bunsenite (nickel monoxide) (gap: HSE06, wavelength: 207, thickness: 500) was studied in r2SCAN+U with independent particles and HSE06's gap, where absorption reaches 1 per μm (remark: by direct transitions alone, 0.51 eV above the indirect gap), where its absorption onset (α = 1 μm⁻¹) equals 4.99 eV.